Computed values

| formula | symmetry | case | method | result |
|---|---|---|---|---|
| CaNi3Si2 | No. 191 | - | PBEsol+DMFT | largest long-lived d-shell local moment in the paramagnetic state 0.055 Bohr magnetons; maximum equal-time d-shell moment 0.955 Bohr magnetons; quasiparticle mass enhancement 1/Z 1.147 |
| Ag2Li2RhO4 | C2/m | - | PBEsol+DMFT | largest long-lived d-shell local moment in the paramagnetic state 0.211 Bohr magnetons; maximum equal-time d-shell moment 1.178 Bohr magnetons; quasiparticle mass enhancement 1/Z 1.075 |
| HfMnCoPt | No. 47 | lattice parameters set to VMnCoPt values | PBEsol+DMFT | largest long-lived d-shell local moment in the paramagnetic state 1.863 Bohr magnetons; maximum equal-time d-shell moment 2.545 Bohr magnetons |
| NbCo2Pt | P4/mmm | - | PBEsol+DMFT | largest long-lived d-shell local moment in the paramagnetic state 0.290 Bohr magnetons; maximum equal-time d-shell moment 1.725 Bohr magnetons; quasiparticle mass enhancement 1/Z 1.551 |
| FeNi2Te4 | No. 12 | -0.5% biaxial strain parallel to (100) | PBEsol+DMFT | largest long-lived d-shell local moment in the paramagnetic state 0.520 Bohr magnetons; maximum equal-time d-shell moment 1.737 Bohr magnetons; quasiparticle mass enhancement 1/Z 1.410 |
| Ba2FePbC6 | No. 123 | - | PBEsol+DMFT | largest long-lived d-shell local moment in the paramagnetic state 0.468 Bohr magnetons; maximum equal-time d-shell moment 1.754 Bohr magnetons; quasiparticle mass enhancement 1/Z 1.117 |
| NiTlTe | No. 12 | lattice parameters set to NiTlSe values | PBEsol+DMFT | largest long-lived d-shell local moment in the paramagnetic state 0.057 Bohr magnetons; maximum equal-time d-shell moment 0.946 Bohr magnetons; quasiparticle mass enhancement 1/Z 1.171 |
| RhCo3Ni2Ga6 | No. 139 | ε_biax = +3% in the (110) plane, all other strains zero | PBEsol+DMFT | largest long-lived d-shell local moment in the paramagnetic state 0.428 Bohr magnetons; maximum equal-time d-shell moment 1.444 Bohr magnetons; quasiparticle mass enhancement 1/Z 1.594 |
| CoPt3 | Pm-3m | +1% uniaxial strain along [001] | PBEsol+DMFT | largest long-lived d-shell local moment in the paramagnetic state 1.676 Bohr magnetons; maximum equal-time d-shell moment 1.946 Bohr magnetons; quasiparticle mass enhancement 1/Z 3.323 |
| Ni9BiSb2O3 | No. 164 | - | PBEsol+DMFT | largest long-lived d-shell local moment in the paramagnetic state 0.349 Bohr magnetons; maximum equal-time d-shell moment 1.042 Bohr magnetons; quasiparticle mass enhancement 1/Z 2.541 |
| VTaS4 | No. 2 | - | PBEsol+DMFT | largest long-lived d-shell local moment in the paramagnetic state 1.081 Bohr magnetons; maximum equal-time d-shell moment 2.046 Bohr magnetons; quasiparticle mass enhancement 1/Z 2.007 |
| Ni2GeS4 | No. 227 | -1.5% biaxial strain parallel to (001) | PBEsol+DMFT | largest long-lived d-shell local moment in the paramagnetic state 0.532 Bohr magnetons; maximum equal-time d-shell moment 1.170 Bohr magnetons; quasiparticle mass enhancement 1/Z 1.983 |
| LuMoO4 | No. 15 | - | PBEsol+DMFT | largest long-lived d-shell local moment in the paramagnetic state 0.860 Bohr magnetons; maximum equal-time d-shell moment 1.640 Bohr magnetons; quasiparticle mass enhancement 1/Z 3.578 |
| Pb2HfNbO6 | P4/mmm | - | PBEsol+DMFT | largest long-lived d-shell local moment in the paramagnetic state 0.400 Bohr magnetons; maximum equal-time d-shell moment 1.484 Bohr magnetons; quasiparticle mass enhancement 1/Z 1.360 |
| W2V2STe7 | No. 156 | +1% biaxial strain parallel to (0001) | PBEsol+DMFT | largest long-lived d-shell local moment in the paramagnetic state 0.798 Bohr magnetons; maximum equal-time d-shell moment 2.025 Bohr magnetons; quasiparticle mass enhancement 1/Z 1.783 |
| Mn2Fe3Ga3 | No. 47 | - | PBEsol+DMFT | largest long-lived d-shell local moment in the paramagnetic state 2.799 Bohr magnetons; maximum equal-time d-shell moment 3.154 Bohr magnetons |
| MoAu5 | No. 189 | +2% biaxial strain parallel to (0001) | PBEsol+DMFT | largest long-lived d-shell local moment in the paramagnetic state 1.234 Bohr magnetons; maximum equal-time d-shell moment 2.250 Bohr magnetons; quasiparticle mass enhancement 1/Z 1.970 |
| ScRu2BP | No. 63 | - | PBEsol+DMFT | largest long-lived d-shell local moment in the paramagnetic state 0.088 Bohr magnetons; maximum equal-time d-shell moment 1.470 Bohr magnetons; quasiparticle mass enhancement 1/Z 1.089 |
| Pt2Ti2MoWS12 | No. 5 | lattice parameters set to Pt2Sn2MoWS12 values | PBEsol+DMFT | largest long-lived d-shell local moment in the paramagnetic state 2.372 Bohr magnetons; maximum equal-time d-shell moment 2.743 Bohr magnetons |
| Mn2CoIn | No. 216 | +1.2% biaxial strain parallel to (001) | PBEsol+DMFT | largest long-lived d-shell local moment in the paramagnetic state 3.299 Bohr magnetons; maximum equal-time d-shell moment 3.514 Bohr magnetons |
| Mn5In | No. 65 | - | PBEsol+DMFT | largest long-lived d-shell local moment in the paramagnetic state 3.194 Bohr magnetons; maximum equal-time d-shell moment 3.420 Bohr magnetons |
| CoFe2Se4 | No. 12 | - | PBEsol+DMFT | largest long-lived d-shell local moment in the paramagnetic state 0.826 Bohr magnetons; maximum equal-time d-shell moment 1.886 Bohr magnetons; quasiparticle mass enhancement 1/Z 1.855 |
| Fe5RhPt2 | No. 156 | - | PBEsol+DMFT | largest long-lived d-shell local moment in the paramagnetic state 2.452 Bohr magnetons; maximum equal-time d-shell moment 2.742 Bohr magnetons |
| Hf2ZrMoN2 | No. 38 | - | PBEsol+DMFT | largest long-lived d-shell local moment in the paramagnetic state 0.164 Bohr magnetons; maximum equal-time d-shell moment 1.760 Bohr magnetons; quasiparticle mass enhancement 1/Z 1.090 |
| La2Mn17 | No. 166 | - | PBEsol+DMFT | largest long-lived d-shell local moment in the paramagnetic state 1.808 Bohr magnetons; maximum equal-time d-shell moment 2.668 Bohr magnetons; quasiparticle mass enhancement 1/Z 2.816 |
| PtNi7 | No. 187 | - | PBEsol+DMFT | largest long-lived d-shell local moment in the paramagnetic state 0.434 Bohr magnetons; maximum equal-time d-shell moment 1.049 Bohr magnetons; quasiparticle mass enhancement 1/Z 2.250 |
| Ni3In2Te2 | No. 12 | - | PBEsol+DMFT | largest long-lived d-shell local moment in the paramagnetic state 0.052 Bohr magnetons; maximum equal-time d-shell moment 0.962 Bohr magnetons; quasiparticle mass enhancement 1/Z 1.218 |
| VMoPt14 | No. 44 | - | PBEsol+DMFT | largest long-lived d-shell local moment in the paramagnetic state 0.700 Bohr magnetons; maximum equal-time d-shell moment 2.005 Bohr magnetons; quasiparticle mass enhancement 1/Z 1.093 |
| L12 TiCo3 | - | - | PBEsol+DMFT | largest long-lived d-shell local moment in the paramagnetic state 0.341 Bohr magnetons; maximum equal-time d-shell moment 1.617 Bohr magnetons; quasiparticle mass enhancement 1/Z 1.627 |
| Mn3FeZn2Al2 | No. 69 | - | PBEsol+DMFT | largest long-lived d-shell local moment in the paramagnetic state 2.670 Bohr magnetons; maximum equal-time d-shell moment 3.026 Bohr magnetons |
| BaFeCoP2 | I-4m2 | - | PBEsol+DMFT | largest long-lived d-shell local moment in the paramagnetic state 0.163 Bohr magnetons; maximum equal-time d-shell moment 1.716 Bohr magnetons; quasiparticle mass enhancement 1/Z 1.244 |
| CuAsSe4 | No. 12 | - | PBEsol+DMFT | largest long-lived d-shell local moment in the paramagnetic state 0.014 Bohr magnetons; maximum equal-time d-shell moment 0.472 Bohr magnetons; quasiparticle mass enhancement 1/Z 1.004 |